{"compound": "SrCaMg4O6", "space_group": "C2", "method": "HSE", "mean distance from Ca to its 6 nearest neighbours [Å]": 2.329, "mean distance from Mg to its 6 nearest neighbours [Å]": 2.217}
{"compound": "SrCaRu2Pb4O12", "space_group": "P-1", "method": "r²SCAN", "mean distance from Ca to its 6 nearest neighbours [Å]": 2.382}